Computed values

Compound; Symmetry; Case; Method; Remark; Result
(0001)-oriented α-Al2O3 with a hydroxylated surface (15.3 bridging OH sites/nm²); -; "band of the Mo-F stretch of F bonded to Mo (mixed with the bend of OH bonded to two Al; the higher in wavenumber of 2 such; one mode per cell) at the reacting site before the step O-H* + O-MoF5* → (O)2MoF4* + HF (earlier: MoF6 binds at O-H and loses F as HF), slab model with a cell area of 1.4 nm²"; r2SCAN+rVV10; not checked against measurements; IR intensity per cell with the field normal to the surface 43 km/mol
amorphous In-Ga-O with In:Ga = 1:1; -; In atom (bonded to 5 O at 2.08 to 2.19 Å), pristine structure from quench run 1; HSE06 on r2SCAN geometries; "such values missed their lab check, which had only other elements; a learned potential made the glass"; nuclear quadrupole interaction constant C_Q(¹¹⁵In) 245 MHz
a-InGaZnO4 at a low density of 5.53 g/cm³; -; "Zn atom (bonded to 4 O; 2.80 Å from the defect) at an O vacancy (charge 0; the missing O was bonded to 1 In, 1 Ga and 1 Zn; nearest metals Zn at 1.4 Å, Ga at 1.7 Å, In at 1.9 Å, Zn at 2.8 Å and Zn at 3.4 Å)"; r²SCAN; "such values missed their lab check; a learned potential made the glass"; "⁶⁷Zn quadrupole coupling constant (C_Q) -24.7 MHz; ηQ 0.84"
free-standing (001) slab of polar orthorhombic (Pca21) ZrO2 with 6 cation layers; -; polar axis c, 1×2 cell, with 2 × (OH⁻ added on the positive face and H⁺ added on the negative face), doped with 1 Al for Zr and 1 interstitial H per 53 Å² cell, dopants in the outermost cation layer at the polarization's positive face; LDA on r2SCAN+rVV10 geometries; not checked against measurements; solution energy (corundum and H2O consumed, monoclinic ZrO2 formed) -0.889 eV per Al
As-doped 2H-WSe2 (P63/mmc, 6.25% of Se sites substituted, 2.0×10²¹ cm⁻³); -; bulk layered host at its undoped r2SCAN+rVV10 lattice constants, regularly spaced neutral dopants, without spin-orbit effects; HSE06 on r2SCAN+rVV10 geometries; this method missed its lab check; calculated doped-minus-undoped band gap difference using the host-like band edges -0.241 eV
4H-CSi; P63mc; Sc_C, 4H phase, off-center Sc_C(h) in the +1 charge state, akin to a vacancy-interstitial complex; r²SCAN; -; "d(Sc–C) for the 3rd–4th closest C atoms among the neighbours of Sc and of its original site 2.46 angstrom; Sc–C stretching force constant for the 3rd to 4th nearest C among the neighbors of Sc and of its initial site 2.3 eV/Å²; d(Sc–Si) for the 4th–5th nearest Si atoms among those neighbouring Sc or its original site 2.48 angstrom; k_stretch(Sc–Si) for the 4th–5th closest Si to Sc among those adjacent to it or to its initial site 8.0 eV/Å²; interatomic distance between Sc and the 6th nearest of the silicon atoms neighboring it or its starting position 3.04 angstrom; Sc–Si bond-stretching force constant (6th closest Si atom among the neighbours of Sc and of its original site) 0.4 eV/Å²"
amorphous In2O3; -; "O atom (bonded to 3 In; 2.69 Å from the defect) at interstitial H (charge -1; as H on metal; nearest metals In at 1.9 Å, In at 1.9 Å, In at 2.7 Å, In at 2.7 Å and In at 3.4 Å)"; r²SCAN; "such values missed their lab check; a learned potential made the glass; usually not the lowest form at this charge; includes a lasting rearrangement of the glass"; "nuclear quadrupole coupling constant C_Q of ¹⁷O 5.20 MHz; ηQ 0.54"
charge-compensated La-doped tetragonal HfO2 (P42/nmc) with La on 12.5% of cation sites and vacancies on 3.12% of O sites; -; on a (111) polar-phase template at 0% epitaxial strain, in its own energetically favored orientation, one Hf28La4O62 quasirandom configuration; r2SCAN+rVV10; "the tetragonal cell is distorted, and is tetragonal only on average; nearer to cubic than to tetragonal"; "theoretical density 9.910 g/cm^3; effective IR-active phonon frequency 241 cm-1"